First-principles data

CdGaAsS (R3m) by r2SCAN meta-GGA (remark: without LO-TO splitting) -> maximum zone-center phonon frequency (no LO-TO splitting) 312 cm⁻¹
rock-salt ytterbium monoxide by r2SCAN meta-GGA -> enthalpy of formation -3.2 eV atom⁻¹
Cu2ZnSiS4 (Pc) by r2SCAN meta-GGA -> temperature derivative of the conduction band minimum energy at room temperature without thermal expansion -0.29 meV/K, fixed-lattice zero-point renormalisation of the conduction band edge -67 meV, phonon-induced CBM shift at room temperature in a fixed cell -121 meV
tantalum dioxyfluoride (Imma), hole transport by HSE06 + spin-orbit coupling -> Seebeck coefficient (1e+18 cm⁻³ doping, 600 K) 761 μV/K, Seebeck coefficient (1e+19 cm⁻³ doping, 600 K) 562 μV/K, Seebeck coefficient (1e+20 cm⁻³ doping, 600 K) 364 μV/K, Seebeck coefficient (1e+21 cm⁻³ doping, 600 K) 170 μV/K
BaCa$_2$P$_2$ (P-3m1) by r²SCAN+rVV10 and r²SCAN -> frequency of the strongest IR mode 250 cm⁻¹, band strength A of the most intense IR absorption 1485 km/mol, summed IR intensity ΣI_IR 2490 km/mol, maximum polar-mode LO frequency ω$_{LO}$ 324 cm⁻¹
double perovskite Ca$_2$NiWO$_6$, at 600 K by r²SCAN+U -> median mean free path of heat-carrying phonons 14 nm, median velocity of the phonons responsible for heat conduction 3.1 km/s, median phonon lifetime (heat-carrying modes) 3.9 ps
LiNbO3-type PbZnO$_3$ (R3c), free carriers (electrons) by HSE06 + spin-orbit coupling -> largest ratio of power factor to scattering time at room temperature 1.8 ×10¹⁰ W/(m K² s), largest ratio of power factor to scattering time at 600 K 4.9 ×10¹⁰ W/(m K² s), largest ratio of power factor to scattering time at 900 K 8.9 ×10¹⁰ W/(m K² s)
alpha-gallium(III) oxide (R-3c), free carriers (electrons) by HSE06 + spin-orbit coupling -> Seebeck coefficient (1e+18 cm⁻³ doping, 300 K) -321 μV/K, Seebeck coefficient (1e+19 cm⁻³ doping, 300 K) -142 μV/K, Seebeck coefficient (1e+20 cm⁻³ doping, 300 K) -37 μV/K